Calculated properties

We ran scalar-relativistic r2SCAN on an isolated pair of neutral Li and Se atoms (lowest electronic state found) and found that its highest occupied orbital energy (0.1 Å apart) is -2.39 eV, its highest occupied orbital energy (0.125 Å apart) is -2.35 eV, its highest occupied orbital energy (0.15 Å apart) is -2.33 eV, its highest occupied orbital energy (0.2 Å apart) is -2.37 eV, its highest occupied orbital energy (0.25 Å apart) is -2.40 eV and its highest occupied orbital energy (0.3 Å apart) is -2.42 eV.